DFT results

Formula	Space group	Method	Bulk modulus [GPa]
FeSn2	P6222	r2SCAN meta-GGA	76